With r2SCAN on HSE06 geometries, we obtain for the hydrogen–fluorine complex (Hᵢ–Fᵢ) in bixbyite In₂O₃ [Ia-3] (charge +1, spin 1/2, about C1 symmetry, nucleus: In with 6 O at 2.10 to 2.22 Å, 2.22 Å from the atom with the most spin) (remark: the defect's images may have set the spin's place) an indium-115 quadrupole coupling constant eQV_zz/h of -120 MHz and a local spin population from Voronoi analysis of -0.001 electrons.